1. reaction Rh(EtCp)(CO)2* + O* → Rh(cyclo[C(CHCH3)CHCHCHCH])(CO)2* + OH* on Rh(111) precovered with 7.6 O per nm², 1.57 nm² of surface per periodic cell: r²SCAN+rVV10//rev-vdW-DF2 (remark: the same calculation in rev-vdW-DF2 missed its lab check on clean surfaces' barriers; the layer rearranges into a higher form than its reference, and a lower one may exist; the layer has a lower arrangement that the search missed; the search may have missed a lower arrangement of the layer; the slab's lower magnetic state isn't used) reaction barrier referenced to the separately adsorbed reactants 0.76 eV
2. reaction Ir(C2H4)2(acac)* + O* → Ir(C2H4)2* + CH3C(O)2CHC(CH3)O* on Ir(211) precovered with 7.7 O per nm², 1.82 nm² cell, acac: acetylacetonate: rev-vdW-DF2 (remark: this method missed its lab check on clean surfaces' barriers; the barrier may be too high, as the path starts above the reactants' lowest state; the path may rise further; only an estimate, as no saddle converged) reaction barrier referenced to the separately adsorbed reactants 2.58 eV
3. the reaction RuCp2* + O* → Ru(Cp)* + cyclo[CH(O)CHCHCHCH]* on Ru(10-15) precovered with 8.9 O per nm², 1.69 nm² cell: optB88-vdW//rev-vdW-DF2 (remark: the same calculation in rev-vdW-DF2 missed its lab check on clean surfaces' barriers; the layer rearranges into a higher form than its reference, and a lower one may exist; an adsorbate's ring lies on the surface, and has nearly left its metal; the layer rearranges into a lower form than its reference; the layer has a lower arrangement that the search missed; the barrier may be far too high, as the path may not begin at the reactant's lowest pose; the search may have missed a lower arrangement of the layer; the barrier may be too low, as DFT didn't follow the whole path; a lower path may have been missed; only an estimate, as no saddle converged) reaction barrier referenced to the separately adsorbed reactants 2.20 eV
4. the reaction Mo(acac)3* + H* → Mo(acac)2* + Hacac* on Mo(110) precovered with 9.1 H per nm², 1.75 nm² cell, Hacac: acetylacetone (enol), acac: acetylacetonate: rev-vdW-DF2 (remark: this method missed its lab check on clean surfaces' barriers; the barrier may be too low, as DFT didn't follow the whole path; DFT didn't follow the whole path) reaction barrier referenced to the separately adsorbed reactants 2.73 eV
5. reaction ZrHCp2Cl* + H* → ZrCp2Cl* + H2* on Al-terminated D023-ZrAl3(110): optB88-vdW//rev-vdW-DF2 (remark: the same calculation in rev-vdW-DF2 missed its lab check) reaction barrier referenced to the separately adsorbed reactants 1.17 eV
6. the reaction Al(N(CH3)2)2* + RuF5* → Al(N(CH3)2)2F* + RuF4* on Al/Ru-terminated RuAl(110): rev-vdW-DF2 (remark: this method missed its lab check; a lower path, on which other bonds change too, may exist) reaction barrier referenced to the separately adsorbed reactants 0.42 eV
7. Zn(C2H5)2F* + WOF3* → WO(C2H5)F3* + Zn(C2H5)F* on W(110): rev-vdW-DF2 (remark: this method missed its lab check; an adsorbate has partly split; the path's real top is probably higher; only an estimate, as no saddle converged) reaction barrier referenced to the separately adsorbed reactants 0.86 eV
8. surface reaction AlH2* + CuI* → AlH2I* + Cu* on an Al/Cu-terminated η2-CuAl(001) slab in the b < c < a axis setting: RPBE//rev-vdW-DF2 (remark: the saddle is only one stage's, and another may be higher; DFT didn't follow the whole path) reaction barrier referenced to the separately adsorbed reactants 0.45 eV
9. the reaction H2* + F* → HF* + H* on Hf/N-terminated HfN(100): r²SCAN+rVV10//rev-vdW-DF2 (remark: the same calculation in rev-vdW-DF2 missed its lab check; freeing the products takes more than this barrier; only an estimate, as no saddle converged; a reactant or product has no intact minimum) reaction barrier referenced to the separately adsorbed reactants 1.62 eV
10. the reaction NH3* + Cl* → NH2* + HCl* on Al/Cu-terminated θ-CuAl2(101): RPBE//rev-vdW-DF2 reaction barrier referenced to the separately adsorbed reactants 1.37 eV